Simulation summary

PBEsol on HSE06+D3(BJ) geometries gives an O dangling bond (backed by one Hf) (charge +1; 0.3 Å into the amorphous HfO2 from the interface; nearest its centre are O at 0.0 Å, Se at 1.7 Å and Hf at 2.1 Å) in a stack of amorphous HfO2/monolayer WSe2 stack (remark: atoms' shifts narrowly missed their lab check; one small model of the interface; includes a wider rearrangement of the stack; atoms move off their sites) a Se 3d ΔBE due to the defect (initial state, single atom, r = 3.9 Å from the defect centre) of 0.27 eV, a W 4f ΔBE due to the defect (initial state, single atom, r = 4.0 Å from the defect centre) of 0.34 eV, a Se 3d ΔBE due to the defect (initial state, single atom, r = 4.0 Å from the defect centre) of 0.26 eV and an O 1s ΔBE due to the defect (initial state, single atom, r = 4.0 Å from the defect centre) of 0.01 eV.